Compound  Symmetry  System  Method  Remark  Result
MoTaW  Fmm2  -3% [100] uniaxial strain  EAM (force field)  -  energy relative to the unstrained structure 12.83 meV atom⁻¹; σ_uniaxial (tensile > 0) -8.293 GPa
InPbS2  P4/mmm  -  MACE-MPA-0 (machine-learned potential)  -  formation energy per atom -0.4 eV/atom
ordered SnPb2Se1.5Te1.5  Cm  -  DFT (PBEsol)  -  volume 30 Å3/atom
GaInO3  P63/mmc  at the lattice parameters of ScInO3  DFT (PBE)  -  average nearest-neighbour interatomic distance 2.088 Å; ⟨d_NN⟩ (Ga site, 5-fold coordination) 2.031 Å
CoCuAl2  P4/mmm  -  DFT (PBE)  -  formation energy per atom -0.4 eV/atom
Mn2OSe  R-3m  -  DFT (PBEsol)  -  lattice parameter along the a axis 3.300 Å; c-axis length 16.85 Å; density ρ 6.420 g/cc; average nearest-neighbour interatomic distance 2.287 Å; distance from oxygen to the closest atom in its first coordination shell 2.194 Å; maximum first-shell bond length around oxygen 2.194 Å
ordered WSe1.25Te0.75  Cm  -  rVV10  doubtful  orientationally averaged effective hole mass (harmonic average) 1.095 m_0
Zr4CN3  Pm-3m  -  DFT (PBE)  -  formation energy per atom -1.6 eV/atom
AuGaIn2P4  Pmm2  (100) plane strained biaxially by +2.4%, remaining dimensions unchanged  DFT-LDA  -  electronic DOS in a window of about ±0.2 eV centered on the Fermi energy 0.393 states/eV per atom
hexagonal LiZnSb  P63mc  -  PET-OMAD-S (machine-learned potential)  without LO-TO splitting  highest Γ-point phonon frequency 252 1/cm
InNaTe2  I4/mcm  -  HSE06@PBE  -  calculated band-gap energy 1.3 eV
CdZn2SeTe2  Cm  on the lattice of CdZn2STe2  r2SCAN+rVV10  -  calculated band-gap energy 1.3 eV